Formula & Symmetry & Theory & Result \\
\hline
Rb₄ZnSbCl₃ & P4/nmm, No. 129 & HSE06 & calculated energy gap 0.00 eV \\
paraelectric barium aluminate & - & r2SCAN & electron effective mass m* 0.47 m_0 \\
RbAgTe & P4/nmm, No. 129 & r2SCAN+rVV10, averaged at 300 K & ⟨mh*⟩ 0.71 m_0 \\
CaB3C2N & C2 & HSE06 & net magnetization 0.00 μB per atom \\
ordered NaI₀.₇₅Br₀.₂₅ & Pm3̄m, No. 221 & DD-RSH-CAM with spin-orbit coupling & calculated energy gap 6.08 eV \\
ordered PbTe₀.₈Se₀.₂ & R3̄m, No. 166 & HSE06 & calculated energy gap 1.03 eV \\
BaCuSb & P6₃/mmc, No. 194 & r2SCAN+rVV10 & calculated density 6.22 g/cc; ΔE vs. competing phases -22 meV/atom; cohesive energy (E_coh) 3.89 eV atom⁻¹; D(EF) 0.06 per eV per atom \\
K₂Na₂B₃N₃ & P321, No. 150 & r2SCAN & calculated density 1.11 g/cc; cohesive energy (E_coh) 4.45 eV atom⁻¹; D(EF) 0.273 per eV per atom \\
ErCuP₂ & Pnma, No. 62 & PBEsol, quasi-harmonic to first order & average αL (PBEsol, 300–1000 K) 11.6 ×10⁻⁶ K⁻¹; mean linear thermal expansivity at 300 K calculated with the PBEsol functional 11.1 ×10⁻⁶ K⁻¹; GGA-PBEsol mean Grüneisen coefficient at 300 K 1.55; thermal pressure coefficient αK_T at 300 K (PBEsol) 3.68 MPa/K \\
InSiHS & Pmn21 & r2SCAN+rVV10 & net magnetization 0.00 μB per atom \\
Cu₃GaTe₂I₂ & P4̄m2, No. 115 & r2SCAN with spin-orbit coupling & energy gap from the r2SCAN meta-GGA with spin-orbit interaction 0.37 eV \\
Sc₂NF & R3̄m, No. 166 & r2SCAN & average volume per atom 12.3 Å³/atom \\